Mg2SmNd (space group Fm-3m), on the lattice of Li2SmNd by r²SCAN → electronic DOS in a window of about ±0.2 eV centered on the Fermi energy 3.624 states/eV per atom, average vF 0.881 10⁵ m/s, DOS spin polarization near EF 78.02 %, largest local spin magnetic moment μ_spin 5.841 Bohr magnetons
CaCuO2 (space group P4/mmm) by PBE → electronic DOS in a window of about ±0.2 eV centered on the Fermi energy 0.189 states/eV per atom, average vF 6.340 10⁵ m/s
Ag2I3 (space group R-3c) by PBEsol → electronic DOS in a window of about ±0.2 eV centered on the Fermi energy 1.133 states/eV per atom
TiWRu2 (space group P4/mmm), -3% biaxial strain in the (001) plane by PBEsol → electronic DOS in a window of about ±0.2 eV centered on the Fermi energy 0.674 states/eV per atom, average vF 5.035 10⁵ m/s, energy relative to the unstrained structure 31.20 meV/atom, average in-plane stress (tensile positive) -10.90 GPa
L21 Co2CrSi by PBEsol → electronic DOS in a window of about ±0.2 eV centered on the Fermi energy 0.569 states/eV per atom, average vF 1.894 10⁵ m/s, DOS spin polarization near EF 98.79 %, largest local spin magnetic moment μ_spin 1.966 Bohr magnetons
zirconium(III) nitride (ZrN) (space group P63/mmc), -1.5% biaxial strain in the (11-20) plane by LDA → electronic DOS in a window of about ±0.2 eV centered on the Fermi energy 0.242 states/eV per atom, energy relative to the unstrained structure 9.845 meV/atom, average in-plane stress (tensile positive) -9.399 GPa
In2Al2As3Bi (space group R3m) by r²SCAN → electronic DOS in a window of about ±0.2 eV centered on the Fermi energy 0.087 states/eV per atom
PtFe (space group P-6m2) by SCAN → electronic DOS in a window of about ±0.2 eV centered on the Fermi energy 0.827 states/eV per atom, average vF 4.003 10⁵ m/s, DOS spin polarization near EF -59.03 %, largest local spin magnetic moment μ_spin 3.063 Bohr magnetons [expt.: PtFe (CuAuI type, P4/mmm): ordered moment 2.8 μB (for Fe, 300 K, ordered, moment parallel to c, neutron diffraction)]
CoNiSi4 (space group R-3m) by SCAN → electronic DOS in a window of about ±0.2 eV centered on the Fermi energy 0.168 states/eV per atom
orthorhombic Ag3Sn, -0.8% uniaxial strain along [001] by LDA → electronic DOS in a window of about ±0.2 eV centered on the Fermi energy 0.263 states/eV per atom, energy relative to the unstrained structure 0.190 meV/atom, uniaxial stress (tension positive) -0.573 GPa
CoPd2Fe (space group P2/m) by PBEsol → electronic DOS in a window of about ±0.2 eV centered on the Fermi energy 0.955 states/eV per atom, average vF 3.164 10⁵ m/s, DOS spin polarization near EF -70.84 %, largest local spin magnetic moment μ_spin 2.947 Bohr magnetons, unscreened plasma energy averaged over polarisation directions 6.165 eV, mean ρ0 × λ over crystal directions 7.689 10⁻¹⁶ Ω m²
Ti3Co3GeSi2 (space group P-62m) by PBEsol → electronic DOS in a window of about ±0.2 eV centered on the Fermi energy 0.740 states/eV per atom
Ta2VN3 (space group R32) by rev-vdW-DF2 (remark: doubtful) → electronic DOS in a window of about ±0.2 eV centered on the Fermi energy 0.056 states/eV per atom
Hf2TiN3 (space group P-3m1) by PBEsol → electronic DOS in a window of about ±0.2 eV centered on the Fermi energy 0.335 states/eV per atom
VSnSe4 (space group P3m1), at 1.5 GPa by PBE → electronic DOS in a window of about ±0.2 eV centered on the Fermi energy 0.416 states/eV per atom, DOS spin polarization near EF 68.80 %, largest local spin magnetic moment μ_spin 1.649 Bohr magnetons
Ca2Ag3Ga3 (space group Pm), +1.5% biaxial strain in the (010) plane by vdW-DF2 → electronic DOS in a window of about ±0.2 eV centered on the Fermi energy 0.496 states/eV per atom